Simulation summary

compound & symmetry & theory & remark & incompressibility [GPa] \\
\hline
InLaAu$_2$Zn$_2$ & C2/m & GGA-PBEsol & doubtful: it relaxed to a cell whose proportions differ from the given one's by over 8% & 89 \\